Calculated properties

Formula	Space group	Method	Crystallographic density Dx [g/cm3]	E_coh [eV atom⁻¹]
Y3CrO4Se2	P-3m1	r²SCAN+rVV10	5.44	6.35